Task: estimate the HSE06@PBE result for KF [Fm-3m].
Answer: theoretical min. direct gap 8.443 eV
In experiments on it, the band gap is 10.9 eV.

Q: What does r²SCAN+D3(BJ) give for a 2D sheet of Ga2SeS [P6_3mc, hexagonal] (number of layers: 1)?
A: The theoretical min. direct gap is 2.828 eV.

Q: What does DFT-PBEsol give for a (11-20)-oriented GaAlAs2 surface [P3m1, trigonal] (4.0 Å thin film)?
A: The theoretical min. direct gap is 1.885 eV.

Q: What does DFT-PBE give for the (100) surface of TiSnO4 [I-4m2] (7.8 Å film)?
A: The theoretical min. direct gap is 3.005 eV.

Task: estimate the DFT-r2SCAN result for KO3Br [R3m, rhombohedral].
Answer: theoretical min. direct gap 4.363 eV

Q: What does PBE+D3(BJ) give for a (100)-oriented NaZnP surface [P4/nmm, tetragonal] (10.0 Å thin film)?
A: The theoretical min. direct gap is 0.615 eV.

Task: estimate the DFT-PBE result for a (110)-oriented zinc-blende InP surface (10.5 Å thin film).
Answer: theoretical min. direct gap 1.053 eV
When bulk InP (zincblende, F-43m) is measured, the band gap is 1.29 eV (300 K).

Task: estimate the HSE06@PBE result for the (100) surface of GaAl2As3 [I-4m2] (8.1 Å film).
Answer: theoretical min. direct gap 2.196 eV